LaYPdCu in Amm2 was studied in HSE06 hybrid DFT, where its density of states within about 0.2 eV of the Fermi level equals 0.614 states/eV per atom and its mean Fermi velocity equals 4.401 10⁵ m/s.
Within r2SCAN meta-GGA, Ni$_2$PdS$_4$ in Cmmm (P = 12 GPa) is found to have a density of states within about 0.2 eV of the Fermi level of 0.500 states/eV per atom.
Within DFT (PBEsol), MgCu4Zn in F-43m is found to have a density of states within about 0.2 eV of the Fermi level of 0.403 states/eV per atom, a shear modulus (Hill average) of 43.61 GPa, a Young's modulus (Hill average) of 116.4 GPa, an elastic constant C11 of 158.4 GPa, an elastic constant C12 of 97.07 GPa and an elastic constant C44 of 55.22 GPa.
TiMo in Cmm2 was studied in DFT-LDA, where its density of states within about 0.2 eV of the Fermi level equals 1.329 states/eV per atom.
V$_3$WRu$_2$ in P4/mmm was studied in DFT-LDA, where its density of states within about 0.2 eV of the Fermi level equals 0.957 states/eV per atom.
Y$_2$ZrCu$_3$ in P$\bar{3}$m1 was studied in DFT-LDA, where its density of states within about 0.2 eV of the Fermi level equals 1.148 states/eV per atom.
Within r2SCAN meta-GGA, Sr$_2$Ir$_2$GaGe in P4mm is found to have a density of states within about 0.2 eV of the Fermi level of 0.483 states/eV per atom, a Drude plasma energy (mean over directions) of 3.101 eV, a Drude plasma energy (in the basal plane) of 3.080 eV, a Drude plasma energy (along c) of 3.144 eV, a resistivity times mean free path, ρλ (mean over directions) of 22.17 10⁻¹⁶ Ω m² and a resistivity times mean free path, ρλ (in the basal plane) of 22.18 10⁻¹⁶ Ω m².
When LaFeO3 (orthorhombic perovskite, Pnma) is measured, the ordered moment is 4.4 μB (for Fe, neutron diffraction). Within r²SCAN+SOC, cubic perovskite lanthanum orthoferrite is found to have a density of states within about 0.2 eV of the Fermi level of 0.300 states/eV per atom, a largest spin moment on one atom of 3.720 μB and a largest orbital moment on one atom, in size of 0.036 μB.
SnReS$_2$Se$_2$ in P$\bar{6}$m2 was studied in SCAN+rVV10, where its density of states within about 0.2 eV of the Fermi level equals 0.385 states/eV per atom.
Nb5Fe in P4/mmm (+0.8% biaxial strain in the (001) plane) was studied in DFT (PBEsol), where its density of states within about 0.2 eV of the Fermi level equals 0.963 states/eV per atom, its spin polarisation near the Fermi level equals 5.61 %, its largest spin moment on one atom equals 1.079 μB, its energy relative to the unstrained cell equals 1.692 meV/atom and its mean in-plane stress, positive in tension equals 2.204 GPa.
Sr2IrGe in Amm2 was studied in r2SCAN meta-GGA, where its density of states within about 0.2 eV of the Fermi level equals 0.490 states/eV per atom, its mean Fermi velocity equals 4.327 10⁵ m/s, its Drude plasma energy (mean over directions) equals 3.471 eV and its resistivity times mean free path, ρλ (mean over directions) equals 22.92 10⁻¹⁶ Ω m².
Co$_2$Zn$_2$Si in P$\bar{3}$m1 was studied in HISS, where its density of states within about 0.2 eV of the Fermi level equals 0.318 states/eV per atom, its shear modulus (Hill average) equals 64.55 GPa, its Young's modulus (Hill average) equals 171.3 GPa, its elastic constant C11 equals 269.9 GPa, its elastic constant C12 equals 165.4 GPa and its elastic constant C13 equals 88.99 GPa.
La$_2$Ni$_2$Al in Immm was studied in r2SCAN meta-GGA, where its density of states within about 0.2 eV of the Fermi level equals 0.741 states/eV per atom, its shear modulus (Hill average) equals 23.47 GPa, its Young's modulus (Hill average) equals 63.65 GPa, its Poisson's ratio (Hill average) equals 0.356, its longitudinal speed of sound in a polycrystal equals 3.951 km/s and its transverse speed of sound in a polycrystal equals 1.868 km/s.
LuGeBi in Cmcm (fixed YGeBi cell) was studied in HSE06 hybrid DFT, where its density of states within about 0.2 eV of the Fermi level equals 0.333 states/eV per atom.
VPdNi in P$\bar{6}$m2 was studied in optB86b-vdW, where its density of states within about 0.2 eV of the Fermi level equals 0.821 states/eV per atom and its mean Fermi velocity equals 3.690 10⁵ m/s.
VCuNi in P-6m2 (on the lattice of VPtNi) was studied in r2SCAN meta-GGA, where its density of states within about 0.2 eV of the Fermi level equals 0.842 states/eV per atom, its mean Fermi velocity equals 3.011 10⁵ m/s and its spin polarisation near the Fermi level equals 18.20 %.